We ran r2SCAN on PbBrF (P4/nmm) and found that its EFG Vzz (F) is -0.28 ×10²¹ V/m² and its EFG asymmetry (F) is 0.00.
We ran r²SCAN+rVV10 on Cs₂SnSe₂S (C2/m) and found that its EFG Vzz (Sn) is -12.9 ×10²¹ V/m², its EFG asymmetry (Sn) is 0.90, its EFG Vzz (S) is -13.0 ×10²¹ V/m², its EFG asymmetry (S) is 0.45, its absolute value of eQV_zz/h at the sulfur nucleus is 21.8 MHz and its highest pure quadrupole resonance frequency of sulfur is 11.2 MHz.
When Rb2GeBr6 (Fm-3m) is calculated with r²SCAN+rVV10, the EFG Vzz (Rb) is 0.00 ×10²¹ V/m², the EFG Vzz (Ge) is 0.00 ×10²¹ V/m², the EFG Vzz (Br) is 42.5 ×10²¹ V/m², the EFG asymmetry (Br) is 0.00, the absolute value of eQV_zz/h at the bromine nucleus is 318 MHz and the highest pure quadrupole resonance frequency of bromine is 159 MHz.
When La2YTe3 (Immm) is calculated with r²SCAN+rVV10, the EFG Vzz (La) is -2.01 ×10²¹ V/m², the EFG asymmetry (La) is 0.18, the absolute value of eQV_zz/h at the lanthanum nucleus is 10.0 MHz, the highest pure quadrupole resonance frequency of lanthanum is 2.14 MHz, the EFG Vzz (Y) is 2.93 ×10²¹ V/m² and the EFG asymmetry (Y) is 0.02.
When Tm2O2S (P-3m1) is calculated with r2SCAN, the EFG Vzz (O) is -1.71 ×10²¹ V/m², the EFG asymmetry (O) is 0.00, the absolute value of eQV_zz/h at the oxygen nucleus is 1.06 MHz, the highest pure quadrupole resonance frequency of oxygen is 0.318 MHz, the EFG Vzz (S) is 1.87 ×10²¹ V/m² and the EFG asymmetry (S) is 0.00.
When K₂Pa₂Te₅ (Cmce) is calculated with r²SCAN+rVV10, the EFG Vzz (K) is -0.98 ×10²¹ V/m², the EFG asymmetry (K) is 0.97, the absolute value of eQV_zz/h at the potassium nucleus is 1.43 MHz and the highest pure quadrupole resonance frequency of potassium is 0.820 MHz.
When MnSe2 (R-3m) is calculated with r²SCAN+rVV10, the EFG Vzz (Mn) is 0.11 ×10²¹ V/m², the EFG asymmetry (Mn) is 0.10, the absolute value of eQV_zz/h at the manganese nucleus is 0.843 MHz, the highest pure quadrupole resonance frequency of manganese is 0.252 MHz, the EFG Vzz (Se) is -2.09 ×10²¹ V/m² and the EFG asymmetry (Se) is 0.00.
When CsRbNbCl6 (P-31c) is calculated with r²SCAN+rVV10, the EFG Vzz (Cl) is 8.67 ×10²¹ V/m², the EFG asymmetry (Cl) is 0.55, the absolute value of eQV_zz/h at the chlorine nucleus is 17.1 MHz and the highest pure quadrupole resonance frequency of chlorine is 8.98 MHz.
We ran r2SCAN on BaAu₁₂Al₆ (R3̄m) and found that its EFG Vzz (Ba) is -7.61 ×10²¹ V/m², its EFG asymmetry (Ba) is 0.00, its absolute value of eQV_zz/h at the barium nucleus is 43.4 MHz, its highest pure quadrupole resonance frequency of barium is 21.7 MHz, its EFG Vzz (Al) is 1.06 ×10²¹ V/m² and its EFG asymmetry (Al) is 0.58.
We ran r2SCAN on Li₆BiSb (R3̄m) and found that its EFG Vzz (Bi) is 1.47 ×10²¹ V/m², its EFG asymmetry (Bi) is 0.00, its absolute value of eQV_zz/h at the bismuth nucleus is 15.0 MHz, its highest pure quadrupole resonance frequency of bismuth is 2.49 MHz, its EFG Vzz (Sb) is -0.71 ×10²¹ V/m² and its EFG asymmetry (Sb) is 0.00.
We ran r2SCAN on Na₂S₂O₈ (P1̄) and found that its EFG Vzz (Na) is 0.74 ×10²¹ V/m², its EFG asymmetry (Na) is 0.53, its absolute value of eQV_zz/h at the sodium nucleus is 1.85 MHz, its highest pure quadrupole resonance frequency of sodium is 0.970 MHz, its EFG Vzz (S) is 7.21 ×10²¹ V/m² and its EFG asymmetry (S) is 0.05.
We ran r2SCAN on Hf₃Pd₂PtGa₃ (P6̄) and found that its EFG Vzz (Ga) is -3.58 ×10²¹ V/m², its EFG asymmetry (Ga) is 0.94, its absolute value of eQV_zz/h at the gallium nucleus is 14.8 MHz and its highest pure quadrupole resonance frequency of gallium is 8.42 MHz.
When sarcopside-type Co₃(PO₄)₂ is calculated with r²SCAN+U, the EFG Vzz (P) is 2.38 ×10²¹ V/m² and the EFG asymmetry (P) is 0.22.
We ran r²SCAN+U on CuCoAs₂O₇ (P1) and found that its EFG Vzz (Cu) is -16.7 ×10²¹ V/m², its EFG asymmetry (Cu) is 0.88, its absolute value of eQV_zz/h at the copper nucleus is 88.8 MHz, its highest pure quadrupole resonance frequency of copper is 49.8 MHz, its EFG Vzz (Co) is 9.66 ×10²¹ V/m² and its EFG asymmetry (Co) is 0.24.
When TlCuMnS3 (P21/m) is calculated with r2SCAN, the EFG Vzz (Mn) is -0.95 ×10²¹ V/m², the EFG asymmetry (Mn) is 0.55, the absolute value of eQV_zz/h at the manganese nucleus is 7.60 MHz and the highest pure quadrupole resonance frequency of manganese is 2.17 MHz.
When SrCeO₂Br (Cmc2₁) is calculated with r²SCAN+U, the EFG Vzz (Sr) is 8.71 ×10²¹ V/m², the EFG asymmetry (Sr) is 0.12, the absolute value of eQV_zz/h at the strontium nucleus is 64.2 MHz, the highest pure quadrupole resonance frequency of strontium is 10.7 MHz, the EFG Vzz (O) is 0.91 ×10²¹ V/m² and the EFG asymmetry (O) is 0.27.